Computed values

BeCdGe2As4 in I-4
functional: HSE06
magnetic moment: 0.00 Bohr magnetons per atom

CuPbGe₂O₆ in No. 14
functional: r2SCAN+U
magnetic moment: 0.00 Bohr magnetons per atom

Al₃GaZn₃ in No. 148
functional: r2SCAN
magnetic moment: 0.00 Bohr magnetons per atom

Li2Cu3Al in P63/mmc
functional: r2SCAN
magnetic moment: 0.00 Bohr magnetons per atom

Al₇Os₄Ge in No. 99
functional: r2SCAN
magnetic moment: 0.00 Bohr magnetons per atom

FeSeS in No. 14
functional: r2SCAN+rVV10
magnetic moment: 0.00 Bohr magnetons per atom

K₄O₂F₂ in No. 65
functional: r2SCAN+rVV10
magnetic moment: 0.00 Bohr magnetons per atom

monazite-type anhydrous calcium sulfate
functional: r2SCAN
magnetic moment: 0.00 Bohr magnetons per atom

Cr₃V₃Ge₂ in No. 230
functional: r2SCAN
magnetic moment: 0.09 Bohr magnetons per atom

PtZnO₃ in No. 161
functional: r2SCAN
magnetic moment: 0.00 Bohr magnetons per atom

Zr7Cu10 in Cmce
functional: r2SCAN
magnetic moment: 0.07 Bohr magnetons per atom

Bi₂O₇Se₂ in No. 138
functional: r2SCAN+rVV10
magnetic moment: 0.00 Bohr magnetons per atom